| Formula | Symmetry | Functional | Net moment [μB/atom] |
|---|---|---|---|
| tetravanadium heptoxide | P-1, triclinic | r²SCANh | 0.5 |
| Cs2Zn3SnP4 | Cm, monoclinic | r²SCAN+rVV10 | 0.0 |
| CaRhCu | Ima2 | r²SCAN | 0.0 |
| tau-Ni20Al3B6 | - | r²SCAN | 0.0 |